Computed values

Compound & Theory & Minimum distance across the interface d$_{min}$ [angstrom] & Interface dipole [eV] \\
\hline
cubic NbO(100) on an orthorhombic BiCuS$_2$(001) substrate & r2SCAN+rVV10 & 2.46 & -1.71 \\
rhombohedral PtCoO$_2$(01$\bar{1}$2) on a cubic BP(111)B substrate & r2SCAN+rVV10 & 1.44 & -0.158 \\